DFT results

- interstitial Pt in amorphous Ru<sub>46</sub>W<sub>28</sub>N<sub>26</sub>, starting positions at the largest voids, after relaxation, mean over sites: PBEsol on r2SCAN geometries (remark: the same calculation in r2SCAN missed its lab check; a learned potential made the glass; an estimate, as the glass settled further at some sites; single hops understate the barrier to diffusion) solution energy at the easiest hop's saddle (against bulk Pt) 1.58 eV